Task: estimate the r2SCAN+rVV10 result for the La$_2$O$_3$ (0001) facet (hexagonal phase, hydroxylated with OH, rearranged) after an areal HCl uptake of 6.7 nm⁻² (1.20 nm² cell) (remark: a rebuilt layer, which a real surface needn't reach).
Answer: vacuum-level shift ΔE$_{vac}$ from the unmodified surface, with the slab-interior potential as reference 2.05 eV

Q: What does rev-vdW-DF2//r2SCAN+rVV10 give for GaN(10-10), initially unterminated, after 1.0 N/nm² were exchanged for 3 F each (0.99 nm² cell)?
A: The vacuum-level shift ΔE$_{vac}$ from the unmodified surface, with the slab-interior potential as reference is 1.23 eV.